Calculated properties

We ran HSE06 on orthorhombic Be4TeO3 [Amm2] and found that its optical reflectance for 589 nm light is 16.44 %, its refractive index at a wavelength of 589 nm is 2.341, its imaginary refractive index (589 nm) is 0.209, its refractive index at a wavelength of 193 nm is 2.562 and its imaginary refractive index (193 nm) is 1.190.